First-principles data

Q: What does DD-r2SCANH with spin-orbit coupling give for Hg1 Li2 Si1 Te4 (I-42m)?
A: The smallest vertical gap relative to the band gap E_g, both from DD-r2SCANH is 0.00 eV.